Simulation summary

We ran HSE06-D3(BJ)//r2SCAN+rVV10 with a ωB97M-V cluster correction on the reaction O-SiH2(NEt2)* + H2O → O-SiH(NEt2)(OH)* + H2 (co-reactant's ligand exchange; following O-H* + SiH2(NEt2)2 → O-SiH2(NEt2)* + HNEt2; the grafted Si is bonded to one O of the surface) on (101) face of α-cristobalite (SiO₂) bearing 4.9 single silanols (≡Si–OH) per square nanometre (1.63 nm² cell) (remark: r2SCAN+rVV10 missed its lab check on barriers; a higher saddle may lie on the way) and found that its activation energy from the adsorbed state is 1.78 eV, its TS energy relative to isolated reactants is 1.06 eV and its reverse barrier from the adsorbed products is 1.71 eV.
We ran HSE06-D3(BJ)//r2SCAN+rVV10 with a ωB97M-V cluster correction on the etch step (*Si)(*SiH)Si(OH)2 + H2O(g) → (*SiH)Si(OH)3 + *SiH (H2O breaking the Si-Si back bond; once the site has reacted with 1 H2O) on Si(110) with a monolayer of H (one on each outermost Si atom) (1.25 nm² cell) (remark: r2SCAN+rVV10 missed its lab check on barriers) and found that its activation energy from the adsorbed state is 1.13 eV, its TS energy relative to isolated reactants is 0.67 eV, its backward activation energy E_a,b is 2.25 eV and its overall reaction barrier, taken as the greatest climb from any state to one after it is 1.13 eV.